ThCr2Si2-type NdCo2P2, (101) surface plane, 7.1 Å film by PBEsol → work function φ 4.47 eV
monoclinic HgSbTeI in #8 by PBEsol (remark: doubtful) → electron band mass 0.21 mₑ